DFT results

formula, system, method, remark, result
vacuum-separated Hf0.5Zr0.5O2 (201) slab containing 12 cation planes and constructed from the antipolar orthorhombic structure (space group Pbca), "hkl relative to a 10.0 Å × 5.2 Å × 5.1 Å cell, alternating Hf and Zr cation planes, unpassivated", one-shot HSE06 on r2SCAN+rVV10 orbitals and geometries, this method missed its lab check; the k-mesh can miss a band edge, "ionisation energy (from the bulk band edge, mean of both faces) 7.08 eV"
Pbcn ZrO2 (100) slab in vacuum (6 cation layers), "planes indexed in a 5.0 Å × 5.6 Å × 5.2 Å cell, no surface passivation, after in-plane cell relaxation, using pre-relaxation areas", r2SCAN+rVV10, "not checked against measurements; the Pbcn crystal isn't quite a minimum; the film left that phase as it relaxed, and what it became depends on the search; the k-mesh can miss a band edge", ionisation energy (mean of both faces) 7.55 eV; electron affinity (mean of both faces) 3.59 eV
T-phase (P42/nmc) Hf0.5Zr0.5O2 (101) film with 6 layers of metal ions and vacuum on both sides, "indexed on a 3.6 × 3.6 × 5.2 Å cell, Hf and Zr in alternate planes, 1×2 cell, bare, doped with 1 Si for Hf per 90 Å² cell, dopants in the middle layers", one-shot HSE06 on r2SCAN+rVV10 orbitals and geometries, not checked against measurements; the k-mesh can miss a band edge, ionisation energy (face with the higher vacuum level before doping) 7.97 eV; ionisation energy (face with the lower vacuum level before doping) 7.96 eV; electron affinity (face with the higher vacuum level before doping) 2.29 eV; electron affinity (face with the lower vacuum level before doping) 2.28 eV; calculated band gap (counting any surface states) 5.68 eV
Pca2_1 Hf0.5Zr0.5O2 (001) slab in vacuum (6 cation layers), "polar axis c, Hf and Zr in alternate planes, 1×2 cell, with 2 × (OH⁻ added on the positive face and H⁺ added on the negative face), doped with 1 Y for Hf and 1 interstitial H per 53 Å² cell, dopants in the outermost cation layer at the polarization's negative face", r2SCAN+rVV10, not checked against measurements; sensitive to the arrangement of H; the k-mesh can miss a band edge, ionisation energy (polarization's positive face) 6.82 eV; ionisation energy (polarization's negative face) 5.61 eV; electron affinity (polarization's positive face) 2.65 eV; electron affinity (polarization's negative face) 1.44 eV; calculated band gap (counting any surface states) 4.17 eV